First-principles data

r²SCAN run on magnesium hafnium nitride (MgHf2N3) (Immm) finished: volumetric mass density = 10.44 g/cm³, energy relative to competing phases = 18 meV atom⁻¹, cohesive energy = 6.56 eV per atom, N(E_F) = 0.18 per eV per atom
r²SCAN run on gold silicide (AuSi) (Pnma) finished: volumetric mass density = 9.93 g/cm³, energy relative to competing phases = 137 meV atom⁻¹, cohesive energy = 3.90 eV per atom, N(E_F) = 0.43 per eV per atom
r²SCAN run on lithium hafnium tungsten oxide (Li2HfWO6) (R3) finished: volumetric mass density = 7.39 g/cm³, energy relative to competing phases = 41 meV atom⁻¹, cohesive energy = 6.25 eV per atom
r2SCAN+U run on iron oxide (Fe10O11) (P-1) finished: volumetric mass density = 5.57 g/cm³, energy relative to competing phases = 41 meV atom⁻¹
r2SCAN+U run on NiGe(BO3)2 (R-3) finished: volumetric mass density = 4.82 g/cm³, energy relative to competing phases = -12 meV atom⁻¹
r²SCAN run on LiAlSe2 (lithium aluminum selenide) (I-42d) finished: volumetric mass density = 3.43 g/cm³, energy relative to competing phases = -101 meV atom⁻¹, cohesive energy = 3.82 eV per atom
r²SCAN run on yttrium uranium oxide (Y6UO12) (R-3) finished: volumetric mass density = 5.98 g/cm³, energy relative to competing phases = -24 meV atom⁻¹, cohesive energy = 7.22 eV per atom
r²SCAN run on lutetium hafnium nitride (LuHfN2) (R-3m) finished: volumetric mass density = 12.90 g/cm³, energy relative to competing phases = -9 meV atom⁻¹, cohesive energy = 7.09 eV per atom, N(E_F) = 0.21 per eV per atom